DFT results

Q: What does r²SCAN give for the palladium indium fluoride Pd2InF8 [No. 12] (+0.5% uniaxial strain along [010])?
A: The lowest optical phonon at the zone centre (negative if imaginary) is 68.35 cm⁻¹.

Q: What does AM05 give for ordered GeS0.5Se0.5 [No. 166]?
A: The lowest optical phonon at the zone centre (negative if imaginary) is -80.81 cm⁻¹.

Task: estimate the HSE result for PbSi3CGe3 [Pmm2] (+2.4% biaxial strain in the (100) plane).
Answer: lowest optical phonon at the zone centre (negative if imaginary) 81.05 cm⁻¹

Q: What does HISS give for the nickel silicide NiSi2 [No. 225] (+2.25% shear strain between [110] and [001])?
A: The lowest optical phonon at the zone centre (negative if imaginary) is 317.3 cm⁻¹.

Q: What does r²SCAN give for the niobium sulfide NbS [No. 187] (+2% biaxial strain in the (10-10) plane)?
A: The lowest optical phonon at the zone centre (negative if imaginary) is 330.5 cm⁻¹.

Q: What does PET-OMAD-S (machine-learned potential) give for the scandium indium yttrium nitride Sc3InYN5 [No. 44]?
A: The lowest optical phonon at the zone centre (negative if imaginary) is 103.7 cm⁻¹.

Task: estimate the optB88-vdW result for Ba2CaSnSe3S [Pm].
Answer: lowest optical phonon at the zone centre (negative if imaginary) 46.51 cm⁻¹

Q: What does GGA-PBEsol give for the barium calcium fluoride BaCa2F6 [No. 71]?
A: The lowest optical phonon at the zone centre (negative if imaginary) is 108.7 cm⁻¹, the mean electronic relative permittivity is 2.381 and the long-wavelength refractive index (mean over directions) is 1.543.

Q: What does PET-OMAD-S (machine-learned potential) give for the Lu-Pt-Al compound LuPt2Al3 [No. 191]?
A: The lowest optical phonon at the zone centre (negative if imaginary) is -33.03 cm⁻¹.

Q: What does rVV10 give for 2H-SnS2?
A: The lowest optical phonon at the zone centre (negative if imaginary) is 183.0 cm⁻¹.

Q: What does r²SCAN give for ordered Mg0.6Zn0.4S0.6Se0.4 [No. 160] (-2.25% uniaxial strain along [1-100], other dimensions held)?
A: The lowest optical phonon at the zone centre (negative if imaginary) is 33.69 cm⁻¹.

Q: What does GGA-PBEsol give for In2GaN3 [P-3m1] (at 15 GPa)?
A: The lowest optical phonon at the zone centre (negative if imaginary) is 123.7 cm⁻¹, the mean lattice thermal conductivity at 300 K is 11.76 W/(m K), the lattice thermal conductivity across the c axis at 300 K is 10.99 W/(m K), the lattice thermal conductivity along the c axis at 300 K is 13.29 W/(m K) and the mean lattice thermal conductivity at 300 K with a single isotope of each element is 11.80 W/(m K).

Q: What does HSE give for the La-Co-Sn compound LaCoSn5 [No. 123]?
A: The lowest optical phonon at the zone centre (negative if imaginary) is -37.82 cm⁻¹.

Q: What does rVV10 give for ordered SnS0.5Se0.5Te [No. 156] (-2% biaxial strain in the (0001) plane)?
A: The lowest optical phonon at the zone centre (negative if imaginary) is 23.81 cm⁻¹.

Task: estimate the LDA result for the Au-Pd-Zn compound Au2PdZn [No. 123].
Answer: lowest optical phonon at the zone centre (negative if imaginary) 89.52 cm⁻¹

Task: estimate the rigid-ion Morse (force field) result for tetragonal GeO2 (+4.5% shear strain between [001] and [100]).
Answer: lowest optical phonon at the zone centre (negative if imaginary) 207.2 cm⁻¹